First-principles data

Calculations on an O vacancy near the a-SiO2/monolayer-MoS2 interface (7.5 Å from interface 1 in a-SiO2, coordinated by 2 Si) with HISS (remark: one site in one model; includes a wider rearrangement of the stack; not converged with the cell's size; the same calculation in HSE06 missed its lab check) yield an ε(+2/0) − E_VBM (monolayer MoS2) of 0.06 eV.
With HSE06+D3(BJ), we obtain for interstitial O near the interface of amorphous HfO2 on monolayer MoS2 (5.5 Å into the amorphous HfO2 from interface 1, bonded to 1 Hf + 1 O at charge +1, bonded to 3 Hf at charge -2) (remark: one site in one model; includes a wider rearrangement of the stack; the defect moves or rebonds away from this site; its depth differs with its charge; this method missed its lab check) an ε(0/-2) − E_VBM (monolayer MoS2) of 1.12 eV, an ε(0/-2) below the CBM of monolayer MoS2 of 1.00 eV, a (0/-2) charge transition level above the a-HfO2 VBM of 1.98 eV and a CTL (0/-2) depth below the a-HfO2 CBM of 3.58 eV.
With HSE06+D3(BJ), we obtain for an O vacancy near the a-Al2O3/monolayer-MoS2 interface (3.8 Å from interface 2 in a-Al2O3, coordinated by 3 Al) (remark: one site in one model; a nearby site is lower; a lower state of another sort isn't counted; not converged with the cell's size; a lower structure may be missing; this method missed its lab check) an ε(+2/+1) − E_VBM (monolayer MoS2) of 2.08 eV, an ε(+2/+1) below the CBM of monolayer MoS2 of 0.04 eV, a (+2/+1) charge transition level above the a-Al2O3 VBM of 3.03 eV and a CTL (+2/+1) depth below the a-Al2O3 CBM of 2.40 eV.